Computed values

Formula  Space group  System  Theory  Remark  Volume [Å³ per atom]
cadmium diarsenide  No. 98  (001) in-plane biaxial strain of +2%  r2SCAN  -  26.1
KMgLuH6  P3m1  -  SevenNet-0 (machine-learned potential)  doubtful: it relaxed to a cell whose proportions differ from the given one's by over 8%  10.6